Sc3Rh4Ga [R-3m]; MS1; N(E) within ~0.4 eV of EF 0.268 states/eV per atom
TiAu2Sn [P4/mmm], neutral Sn vacancy, 32-atom cell; PBEsol; N(E) within ~0.4 eV of EF 0.831 states/eV per atom
tetragonal BaMg₂Au₂ intermetallic [I4/mmm, #139], Au-site Ni (NiAu), 1 in 10; r²SCAN+rVV10; N(E) within ~0.4 eV of EF 0.494 states/eV per atom
Pt3Al [I4/mcm], Ru substituting for Al, 1 in 8; r²SCAN+D3(BJ)-ATM; N(E) within ~0.4 eV of EF 0.596 states/eV per atom; DOS spin polarization near EF 7.79 %; total spin moment per cell 4.423 Bohr magnetons; highest spin moment of any atom 2.358 Bohr magnetons
cubic Pd₇Ni intermetallic [Fm-3m, #225], Ni-site Pt (PtNi), 1 in 4; r2SCAN; N(E) within ~0.4 eV of EF 1.253 states/eV per atom; DOS spin polarization near EF -45.54 %; highest spin moment of any atom 1.103 Bohr magnetons
Ba2Ag [P31m]; r²SCAN+SOC; N(E) within ~0.4 eV of EF 1.150 states/eV per atom
ScHfPd4Pt2 [P-4m2]; MS0; N(E) within ~0.4 eV of EF 0.495 states/eV per atom
cubic perovskite SrFeO3 [Pm-3m], V substituting for Fe, 1 in 7; PBEsol; N(E) within ~0.4 eV of EF 0.245 states/eV per atom; DOS spin polarization near EF -36.83 %; total spin moment per cell 19.98 Bohr magnetons; highest spin moment of any atom 2.653 Bohr magnetons
γ-TiCu, Cu-site Li (LiCu), 12.5% Li; r2SCAN; N(E) within ~0.4 eV of EF 0.574 states/eV per atom
V7Pt [Im-3m], Cu substituting for Pt, 1 in 4; PBEsol; N(E) within ~0.4 eV of EF 1.222 states/eV per atom
tetragonal IrCoPt intermetallic [I4mm, #107], Ir-site Au (AuIr), 1 in 18; SOGGA; N(E) within ~0.4 eV of EF 1.261 states/eV per atom; DOS spin polarization near EF -2.07 %; highest spin moment of any atom 1.735 Bohr magnetons
tetragonal Y₄RuPt₃ intermetallic [P4/mmm, #123], neutral missing Pt atom (VPt) (site 1 of 2), 32-atom cell; HSE06; N(E) within ~0.4 eV of EF 0.391 states/eV per atom
monoclinic TiMo₃Te₈ (titanium molybdenum telluride) [Cm, #8], Te-site I (ITe) (site 1 of 4), 1 in 16; mBEEF; N(E) within ~0.4 eV of EF 0.348 states/eV per atom
monoclinic Pt₂AuAg₈ intermetallic [C2/m, #12]; rMS-RPBEl; N(E) within ~0.4 eV of EF 0.337 states/eV per atom
rhombohedral TaW₇ intermetallic [R-3m, #166], neutral B in an interstitial position (Bᵢ), 32-atom cell; PBEsol; N(E) within ~0.4 eV of EF 0.432 states/eV per atom
NaCl-type LuS, S-site Cl (ClS), 25% Cl; SCAN+rVV10; N(E) within ~0.4 eV of EF 0.443 states/eV per atom
cubic Bi₅S₈ (bismuth sulfide) [F-43m, #216], S-site O (OS) (3-fold site), 1 in 16; r²SCAN+rVV10 (remark: doubtful: the cells may differ in a second way, such as a distortion that only some of them made, so their differences needn't come from the stated change); N(E) within ~0.4 eV of EF 0.241 states/eV per atom
monoclinic RhPt₈Pd₂ intermetallic [C2/m, #12]; r²SCAN+D3(BJ)-ATM; N(E) within ~0.4 eV of EF 1.497 states/eV per atom
tetragonal Fe₄Co₂PtNi intermetallic [P4/mmm, #123], neutral H in an interstitial position (Hᵢ), 32-atom cell; r2SCAN; N(E) within ~0.4 eV of EF 0.761 states/eV per atom; DOS spin polarization near EF -65.95 %; total spin moment per cell 62.67 Bohr magnetons; highest spin moment of any atom 2.924 Bohr magnetons
monoclinic Y₄SnTe₄ (yttrium tin telluride) [C2/m, #12], Y-site Cd (CdY) (next to 1 Sn and 5 Te), 4.17% Cd; HSEsol; N(E) within ~0.4 eV of EF 0.114 states/eV per atom
tetragonal RuPt₁₄Pd intermetallic [P4/mmm, #123], neutral missing Pt atom (VPt) (site 2 of 5), 32-atom cell; GAM; N(E) within ~0.4 eV of EF 1.576 states/eV per atom
rhombohedral FeCo₂NiSe₆ (iron cobalt nickel selenide) [R3, #146]; r²SCAN-L; N(E) within ~0.4 eV of EF 0.631 states/eV per atom
monoclinic Pd₃Ni₃Ag₂Sn₄ intermetallic [P2/m, #10], neutral missing Ag atom (VAg) (site 2 of 2), 24-atom cell; HSE06; N(E) within ~0.4 eV of EF 0.278 states/eV per atom
triclinic BaBiO₃ (barium bismuth oxide) [P-1, #2], Bi-site Pb (PbBi) (site 2 of 2), 1 in 6; WC; N(E) within ~0.4 eV of EF 0.134 states/eV per atom
hexagonal CaPt₃PdB (calcium platinum palladium boride) [P6/mmm, #191], neutral antisite Pt on the Pd sublattice (PtPd), 36-atom cell; MS0; N(E) within ~0.4 eV of EF 0.453 states/eV per atom
RhAu2Bi4 [C2/m], neutral Bi-on-Rh antisite, 28-atom cell; HSE06; N(E) within ~0.4 eV of EF 0.405 states/eV per atom
A15-type V₃Ge, vanadium-site Mo (Mo_{V}), 4.17% Mo; HSE06; N(E) within ~0.4 eV of EF 0.839 states/eV per atom
orthorhombic MnAl₆, Mn-site Ag (AgMn), 1 in 6; HSEsol; N(E) within ~0.4 eV of EF 0.233 states/eV per atom
orthorhombic BaMnRhAsP [C222₁, #20]; PBEsol; N(E) within ~0.4 eV of EF 0.643 states/eV per atom; ΔE_mix vs. I-4m2 BaMnRhP₂ and I-4m2 BaMnRhAs₂ 7.414 meV/atom
monoclinic Mg₂La₃Ga₉ intermetallic [C2/m, #12], neutral native Mg interstitial (Mgᵢ), 28-atom cell; PBEsol; N(E) within ~0.4 eV of EF 0.334 states/eV per atom
hexagonal PuH₃ (plutonium hydride) [P6₃/mmc, #194], Pu-site Hf (HfPu), 1 in 6; HSE06 (remark: not the ground state); N(E) within ~0.4 eV of EF 0.067 states/eV per atom; DOS spin polarization near EF 8.10 %; total spin moment per cell 25 Bohr magnetons; highest spin moment of any atom 4.122 Bohr magnetons
orthorhombic CaAg₂Sn intermetallic [Pmmn, #59], Ca-site Sr (SrCa), 1 in 8; r2SCAN (remark: doubtful: it relaxed to a cell whose proportions differ from the given one's by over 8%); N(E) within ~0.4 eV of EF 0.263 states/eV per atom